Computed values

As1 Ba1 Ca1 Mg1 P1 [Cmc2_1, orthorhombic], C_P center, in the growth environment that most promotes this defect by r2SCAN+rVV10 with HSE06 band edges → ΔHf (EF = E_VBM + Eg/2) 2.25 eV